## hydroxylated m-HfO$_2$(-111) (2.3 terminal OH and 2.3 μ-OH per nm²), band of the skeletal bend at CH bonded to two C (mixed with the C-C stretch of CH bonded to two C; C-N stretch of NH bonded to C and Hf; the highest in wavenumber of 3 such; one mode per cell) at the reacting site after the step OH* + aniline → NHPh* + H2O, 1.3 nm² surface cell
r2SCAN+rVV10 results
remark: not checked against measurements; the product may have lower forms
infrared band strength per cell for out-of-plane polarisation: 4.2 km/mol

## wurtzite aluminum nitride (P6$_3$mc), interstitial H atom next to a Zn dopant on an Al site ($\mathrm{H_{i}}$–$\mathrm{Zn_{Al}}$), spin state with total moment 1 μB for defect charge +1 and 0 μB for defect charge 0
r²SCAN results
remark: one charge would lose its carrier to a band; such values missed their lab check
effective phonon energy ħΩ in charge state +1, along the +1/0 configuration coordinate: 36 meV
Franck–Condon relaxation energy in charge state 0 after a vertical transition from charge state +1: 0.40 eV
S (q = 0, from the q = +1 geometry): 6.2
effective phonon energy ħΩ in charge state 0, along the +1/0 configuration coordinate: 44 meV
full width at half maximum of the emission band at 0 K for electron capture at charge +1: 0.43 eV

## loss of one Cl atom from adsorbed MoO$_2$Cl$_2$ to the Mo(321) surface, leaving MoO$_2$Cl* and Cl*, at a NH precoverage of 12.6 per nm², supercell area of 1.11 nm²
RPBE//rev-vdW-DF2 results
remark: the saddle has no imaginary mode on a rigid slab; the top lies below the separated reactants or products
saddle-point energy with respect to the gaseous reactant: -1.81 eV

## amorphous ternary oxide containing gallium and zinc in a mole ratio of 1 to 5, Zn atom (neighbours O at 1.92, 2.00, 2.14 and 2.41 Å; H at 1.61 Å; nearest metal Zn at 2.92 Å; 1.61 Å from the defect) at interstitial H (charge -1; as H on metal; nearest metals Zn at 1.6 Å, Zn at 1.6 Å, Zn at 2.8 Å, Zn at 2.9 Å and Zn at 3.2 Å)
LAK on r2SCAN geometries results
remark: such values missed their lab check; a learned potential made the glass; usually not the lowest form at this charge; includes a lasting rearrangement of the glass
zinc-67 quadrupolar coupling C_Q: -20.3 MHz
EFG asymmetry parameter η: 0.62